DFT results

We ran PBEsol on HSE06 geometries on a Ge–vacancy defect pair (Ge(Si)–v(O)) in alpha-quartz silica (charge -1, spin 1/2, about C1 symmetry, nucleus: O with 2 Si at 1.60 to 1.66 Å, 3.45 Å from the atom with the most spin) (remark: a lower, rearranged state exists) and found that its ¹⁷O A_iso is -37.4 MHz, its oxygen-17 anisotropic hyperfine constant b, defined by A∥ = a + 2b is -2.00 MHz, its ¹⁷O quadrupolar coupling constant C_Q is -5.36 MHz and its atomic spin population (Voronoi partitioning) is 0.015 electrons.
When a W substitutional on Hf (W(Hf)) in monoclinic hafnium oxide in P21/c, monoclinic (charge 0, spin 1, about C1 symmetry, nucleus: O with 2 Hf at 2.04 to 2.11 Å and 1 W at 2.06 Å, 2.06 Å from the atom with the most spin) is calculated with r2SCAN on HSE06 geometries (remark: in a test radical the isotropic part was over 25% off the all-electron value), the ¹⁷O A_iso is -2.56 MHz and the oxygen-17 anisotropic hyperfine constant b, defined by A∥ = a + 2b is -3.00 MHz.